DFT results

Q: What does r2SCAN+rVV10 give for Pd_6 cluster on monolayer WSe2 (best structure from the search, no reaction with the substrate) (remark: this method missed its lab check)?
A: The Eb = [n E_adatom/slab − E_cluster/slab − (n − 1) E_slab]/n is 0.49 eV, the dissociation energy for loss of one atom as an isolated adatom is 0.78 eV, the average binding energy per atom of the supported cluster, free-atom reference (positive = bound) is 2.74 eV, the fragmentation energy into adsorbed clusters of 4 and 2 atoms is 1.42 eV and the fragmentation energy into adsorbed clusters of 3 and 3 atoms is 1.54 eV.

Q: What does RPBE give for Ta_2 cluster on the clean TiN(100) surface (best structure from the search, no reaction with the substrate) (remark: the same calculation in r2SCAN+rVV10 missed its lab check)?
A: The Eb = [n E_adatom/slab − E_cluster/slab − (n − 1) E_slab]/n is 1.27 eV, the dissociation energy for loss of one atom as an isolated adatom is 2.53 eV, the energy per atom relative to the bulk metal is 2.78 eV and the average binding energy per atom of the supported cluster, free-atom reference (positive = bound) is 4.69 eV.

Q: What does DFT (PBEsol) give for In_2 cluster on monolayer MoS2 (best structure from the search, no reaction with the substrate) (remark: the same calculation in r2SCAN+rVV10 missed its lab check)?
A: The Eb = [n E_adatom/slab − E_cluster/slab − (n − 1) E_slab]/n is 0.17 eV, the dissociation energy for loss of one atom as an isolated adatom is 0.35 eV and the average binding energy per atom of the supported cluster, free-atom reference (positive = bound) is 1.47 eV.

Q: What does DFT (PBEsol) give for 2-atom Ru nucleus on a Pt(111) substrate (best structure from the search, no reaction with the substrate) (remark: the same calculation in r2SCAN+rVV10 missed its lab check; its magnetic state differs between methods)?
A: The Eb = [n E_adatom/slab − E_cluster/slab − (n − 1) E_slab]/n is 0.47 eV, the dissociation energy for loss of one atom as an isolated adatom is 0.93 eV, the energy per atom relative to the bulk metal is 2.03 eV and the average binding energy per atom of the supported cluster, free-atom reference (positive = bound) is 5.74 eV.

Task: estimate the RPBE result for a 5-atom Au cluster on Ti(0001) (lowest form found, unreacted with the surface) (remark: the same calculation in r2SCAN+rVV10 missed its lab check; the slab's magnetism may be an artefact).
Answer: Eb = [n E_adatom/slab − E_cluster/slab − (n − 1) E_slab]/n -0.04 eV, dissociation energy for loss of one atom as an isolated adatom -0.25 eV, energy per atom relative to the bulk metal -1.14 eV, average binding energy per atom of the supported cluster, free-atom reference (positive = bound) 3.60 eV and fragmentation energy into adsorbed clusters of 3 and 2 atoms -0.11 eV

Task: estimate the r2SCAN+rVV10 result for an adsorbed silver cluster of 2 atoms on the clean W-terminated WC(0001) surface (best structure from the search, no reaction with the substrate) (remark: this method missed its lab check).
Answer: Eb = [n E_adatom/slab − E_cluster/slab − (n − 1) E_slab]/n -0.06 eV, dissociation energy for loss of one atom as an isolated adatom -0.13 eV, energy per atom relative to the bulk metal 0.13 eV and average binding energy per atom of the supported cluster, free-atom reference (positive = bound) 3.05 eV

Task: estimate the DFT (PBEsol) result for Mo_6 cluster on monolayer MoSe2 (best structure from the search, no reaction with the substrate) (remark: the same calculation in r2SCAN+rVV10 missed its lab check; rests on an intact structure that is metastable against reacting with the surface).
Answer: Eb = [n E_adatom/slab − E_cluster/slab − (n − 1) E_slab]/n 3.19 eV, dissociation energy for loss of one atom as an isolated adatom 4.58 eV, energy per atom relative to the bulk metal 2.66 eV, average binding energy per atom of the supported cluster, free-atom reference (positive = bound) 4.46 eV, fragmentation energy into adsorbed clusters of 4 and 2 atoms 4.99 eV and fragmentation energy into adsorbed clusters of 3 and 3 atoms 5.83 eV

Q: What does DFT (PBEsol) give for gold cluster (n = 3) on a bare TaN(100) substrate in the distorted cubic phase (best structure from the search, no reaction with the substrate) (remark: the same calculation in r2SCAN+rVV10 missed its lab check; a soft, vacancy-free slab, unlike the real crystal)?
A: The Eb = [n E_adatom/slab − E_cluster/slab − (n − 1) E_slab]/n is 0.23 eV, the dissociation energy for loss of one atom as an isolated adatom is 0.38 eV, the energy per atom relative to the bulk metal is 0.43 eV and the average binding energy per atom of the supported cluster, free-atom reference (positive = bound) is 3.30 eV.

Task: estimate the r2SCAN+rVV10 result for Au_6 cluster on the clean TiC(100) surface (best structure from the search, no reaction with the substrate) (remark: this method missed its lab check).
Answer: Eb = [n E_adatom/slab − E_cluster/slab − (n − 1) E_slab]/n 0.78 eV, dissociation energy for loss of one atom as an isolated adatom 1.04 eV, energy per atom relative to the bulk metal 0.60 eV, average binding energy per atom of the supported cluster, free-atom reference (positive = bound) 3.22 eV, fragmentation energy into adsorbed clusters of 4 and 2 atoms 1.43 eV and fragmentation energy into adsorbed clusters of 3 and 3 atoms 0.81 eV

Q: What does r2SCAN+rVV10 give for a 2-atom Mo cluster on chlorinated monoclinic HfO2(-111), with 2.3 terminal Cl and 6.9 bridging Cl per nm² (lowest form found, including any reaction with the surface) (remark: this method missed its lab check; may include a change of the surface itself; it reacts with the surface, and a lower structure may well be missing)?
A: The Eb = [n E_adatom/slab − E_cluster/slab − (n − 1) E_slab]/n is 1.30 eV, the energy per atom relative to the bulk metal is 3.12 eV and the average binding energy per atom of the supported cluster, free-atom reference (positive = bound) is 2.87 eV.

Task: estimate the DFT (PBEsol) result for adsorbed W cluster of size n = 2 on Si(110) whose top Si atoms each carry one H (most stable isomer identified, with any surface reaction) (remark: the same calculation in r2SCAN+rVV10 missed its lab check; it reacts with the surface, and a lower structure may well be missing).
Answer: Eb = [n E_adatom/slab − E_cluster/slab − (n − 1) E_slab]/n 0.21 eV, energy per atom relative to the bulk metal 2.65 eV and average binding energy per atom of the supported cluster, free-atom reference (positive = bound) 6.50 eV

Task: estimate the rev-vdW-DF2 result for Au_2 cluster on the clean MgO(100) surface (best structure from the search, no reaction with the substrate) (remark: the same calculation in r2SCAN+rVV10 missed its lab check).
Answer: Eb = [n E_adatom/slab − E_cluster/slab − (n − 1) E_slab]/n 0.95 eV, dissociation energy for loss of one atom as an isolated adatom 1.90 eV, energy per atom relative to the bulk metal 1.34 eV and average binding energy per atom of the supported cluster, free-atom reference (positive = bound) 2.03 eV

Q: What does RPBE give for a 2-atom Ta cluster on bare TaC(100) (lowest form found, unreacted with the surface) (remark: the same calculation in r2SCAN+rVV10 missed its lab check)?
A: The Eb = [n E_adatom/slab − E_cluster/slab − (n − 1) E_slab]/n is 0.97 eV, the dissociation energy for loss of one atom as an isolated adatom is 1.94 eV, the energy per atom relative to the bulk metal is 2.02 eV and the average binding energy per atom of the supported cluster, free-atom reference (positive = bound) is 5.46 eV.

Q: What does RPBE give for 2-atom Au nucleus on a Ta(110) substrate (best structure from the search, no reaction with the substrate) (remark: the same calculation in r2SCAN+rVV10 missed its lab check)?
A: The Eb = [n E_adatom/slab − E_cluster/slab − (n − 1) E_slab]/n is -0.07 eV, the dissociation energy for loss of one atom as an isolated adatom is -0.14 eV, the energy per atom relative to the bulk metal is -1.15 eV and the average binding energy per atom of the supported cluster, free-atom reference (positive = bound) is 3.61 eV.

Task: estimate the rev-vdW-DF2 result for Cu_2 cluster on the clean InP(110) surface (best structure from the search, no reaction with the substrate) (remark: the same calculation in r2SCAN+rVV10 missed its lab check; an atom lies within the surface; includes the cost of raising sunken adatoms to the surface; rests on an intact structure that is metastable against reacting with the surface).
Answer: Eb = [n E_adatom/slab − E_cluster/slab − (n − 1) E_slab]/n 0.52 eV and dissociation energy for loss of one atom as an isolated adatom 1.04 eV

Q: What does r2SCAN+rVV10 give for Cu_3 on clean rutile TiO2(110) (best structure from the search, no reaction with the substrate) (remark: this method missed its lab check; depends on the slab's thickness)?
A: The Eb = [n E_adatom/slab − E_cluster/slab − (n − 1) E_slab]/n is 0.53 eV, the dissociation energy for loss of one atom as an isolated adatom is 0.66 eV, the energy per atom relative to the bulk metal is 1.51 eV and the average binding energy per atom of the supported cluster, free-atom reference (positive = bound) is 2.63 eV.

Task: estimate the rev-vdW-DF2 result for Ti_2 cluster on the clean AlN(10-10) surface (best structure from the search, no reaction with the substrate) (remark: the same calculation in r2SCAN+rVV10 missed its lab check; a much lower form may have been missed).
Answer: Eb = [n E_adatom/slab − E_cluster/slab − (n − 1) E_slab]/n -0.15 eV, dissociation energy for loss of one atom as an isolated adatom -0.30 eV, energy per atom relative to the bulk metal 1.49 eV and average binding energy per atom of the supported cluster, free-atom reference (positive = bound) 3.89 eV

Task: estimate the rev-vdW-DF2 result for graphene with an adsorbed Sb_5 cluster (best structure from the search, no reaction with the substrate) (remark: the same calculation in r2SCAN+rVV10 missed its lab check).
Answer: Eb = [n E_adatom/slab − E_cluster/slab − (n − 1) E_slab]/n 2.20 eV, dissociation energy for loss of one atom as an isolated adatom 1.56 eV, average binding energy per atom of the supported cluster, free-atom reference (positive = bound) 2.38 eV and fragmentation energy into adsorbed clusters of 3 and 2 atoms 2.10 eV

Task: estimate the DFT (PBEsol) result for a 6-atom Co cluster on bare β-Si3N4(0001) (best structure from the search, no reaction with the substrate) (remark: the same calculation in r2SCAN+rVV10 missed its lab check; the surface is metastable, as it has a lower form).
Answer: Eb = [n E_adatom/slab − E_cluster/slab − (n − 1) E_slab]/n -0.04 eV, energy per atom relative to the bulk metal 0.74 eV, average binding energy per atom of the supported cluster, free-atom reference (positive = bound) 5.08 eV, fragmentation energy into adsorbed clusters of 4 and 2 atoms -0.49 eV and fragmentation energy into adsorbed clusters of 3 and 3 atoms -0.86 eV

Task: estimate the DFT (PBEsol) result for 5-atom Ta nucleus on a Cu(111) substrate (best structure from the search, no reaction with the substrate) (remark: the same calculation in r2SCAN+rVV10 missed its lab check).
Answer: Eb = [n E_adatom/slab − E_cluster/slab − (n − 1) E_slab]/n 2.40 eV, dissociation energy for loss of one atom as an isolated adatom 2.90 eV, energy per atom relative to the bulk metal 1.95 eV and average binding energy per atom of the supported cluster, free-atom reference (positive = bound) 6.98 eV

Task: estimate the HSE06+D3(BJ)//r2SCAN+rVV10 result for Ta_2 cluster on the clean GaN(10-10) surface (best structure from the search, no reaction with the substrate) (remark: the same calculation in r2SCAN+rVV10 missed its lab check; rests on an intact structure that is metastable against reacting with the surface).
Answer: Eb = [n E_adatom/slab − E_cluster/slab − (n − 1) E_slab]/n -0.25 eV, dissociation energy for loss of one atom as an isolated adatom -0.50 eV and average binding energy per atom of the supported cluster, free-atom reference (positive = bound) 5.65 eV

Task: estimate the DFT (PBEsol) result for Pt_4 cluster on hydroxylated α-Al2O3(0001) with 15.3 bridging OH groups per nm² (best structure from the search, no reaction with the substrate) (remark: the same calculation in r2SCAN+rVV10 missed its lab check).
Answer: Eb = [n E_adatom/slab − E_cluster/slab − (n − 1) E_slab]/n 1.62 eV, energy per atom relative to the bulk metal 2.59 eV and fragmentation energy into adsorbed clusters of 2 and 2 atoms 3.07 eV

Q: What does r2SCAN+rVV10 give for 3-atom Cu nucleus on a W(110) substrate (best structure from the search, no reaction with the substrate) (remark: this method missed its lab check)?
A: The Eb = [n E_adatom/slab − E_cluster/slab − (n − 1) E_slab]/n is 0.16 eV, the dissociation energy for loss of one atom as an isolated adatom is 0.26 eV, the energy per atom relative to the bulk metal is 0.05 eV and the average binding energy per atom of the supported cluster, free-atom reference (positive = bound) is 4.09 eV.

Q: What does rev-vdW-DF2 give for W_4 cluster on monolayer WS2 (best structure from the search, no reaction with the substrate) (remark: the same calculation in r2SCAN+rVV10 missed its lab check; rests on an intact structure that is metastable against reacting with the surface)?
A: The Eb = [n E_adatom/slab − E_cluster/slab − (n − 1) E_slab]/n is 3.47 eV, the dissociation energy for loss of one atom as an isolated adatom is 5.53 eV, the energy per atom relative to the bulk metal is 3.63 eV and the average binding energy per atom of the supported cluster, free-atom reference (positive = bound) is 5.10 eV.